Calculated properties

| Crystal | Space group | Functional | Result |
|---|---|---|---|
| ZnMgB2O5 | #2 | hybrid DFT (HSE06) | calculated minimum direct band gap 6.47 eV |
| ReMnBa2O6 | #166 | DFT (r2SCAN) | density 7.33 g/cm3; formation energy with respect to competing phases 32 meV/atom; crystal binding energy relative to isolated atoms 5.67 eV/atom; D(EF) 0.27 per eV per atom |